Computed values

Formula  Space group  Case  Theory  Surface energy [J/m2]
B2 ScAg(111) surface  Pm-3m  terminated by a half-occupied layer of Ag, with Sc beneath  DFT-r2SCAN  1.35
Nb3Sb  Pm-3n  (110) surface, ending in half a plane of Sb over Nb  DFT-r2SCAN  2.08
L12 Fe3Pt(111) surface  -  Fe3Pt-terminated, with Fe3Pt beneath  DFT-r2SCAN  2.09
LaPdAsO(100) surface  P4/nmm  LaPdAsO-terminated, with LaPdAsO beneath  DFT-r2SCAN  0.91